First-principles data

According to r²SCAN+U, inverse weberite MnGaF5·2H2O has a stiffness coefficient c44 of 32.0 GPa, a stiffness coefficient c55 of 31.8 GPa and a stiffness coefficient c66 of 37.8 GPa.
According to r²SCAN, CaMg2In5 (I4/mmm, tetragonal) has a stiffness coefficient c11 of 72.0 GPa, a stiffness coefficient c12 of 27.9 GPa, a stiffness coefficient c13 of 33.5 GPa, a stiffness coefficient c33 of 64.1 GPa, a stiffness coefficient c44 of 23.1 GPa and a stiffness coefficient c66 of 24.8 GPa.